Calculated properties

When the band of the In-O stretch of OH bonded to In and Zn (mixed with the Al-O stretch of O bonded to Al, Ga and In; Ga-O stretch of O bonded to Al, Ga and In; 2 modes per cell) at the reacting site after the step O-H* + O-AlMe2* → (O)2AlMe* + CH4 (earlier: AlMe3 monomer binds at O-H and loses Me as CH4) on amorphous InGaZnO4 with 6.9 OH per nm² (1.2 nm² cell) is calculated with r2SCAN+rVV10 (remark: one small patch, and a learned potential made the glass; noisy force constants; the product may have lower forms), the Cartesian force constant between the bond's two atoms (along the bond) is 9.9 eV/Å² and the share of the named motion in the band is 40 %.